DFT results

AlClI2 adsorbed on RhAl(110) exposing both Al and Rh atoms was studied in rev-vdW-DF2 (remark: a pose with a barely broken bond is lower; some starts fell apart, so it may be short-lived), where its shortest Al–Rh bond length between adsorbate and surface equals 2.39 Å, its shortest bond between an Al atom of the adsorbate and an Al atom of the surface equals 3.17 Å, its shortest I–Rh bond length between adsorbate and surface equals 2.82 Å, its Al–Cl bond distance in the adsorbate equals 2.14 Å and its Al–I bond distance in the adsorbate equals 2.79 Å. Within rev-vdW-DF2, Al(CH3)3 on Cl/Rh(111) at an Cl precoverage of 6.0 atoms/nm² (slab cell with a surface area of 1.01 nm²) (remark: the layer rearranges into a higher form than its reference, and a lower one may exist) is found to have a shortest Al–Rh bond length between adsorbate and surface of 2.45 Å, a shortest C–Rh bond length between adsorbate and surface of 2.17 Å, a max. Al-C bond length (adsorbate) of 2.23 Å and an Al–H bond distance in the adsorbate of 2.01 Å.